## hexagonal Zr3Ga (#194)
r2SCAN meta-GGA results
electronic density of states near the Fermi level (within about 0.2 eV): 0.840 states/eV per atom

## trigonal SnGeSi4 (#156), at 1 GPa
r2SCAN meta-GGA results
volume strain ε_V: -1.225 %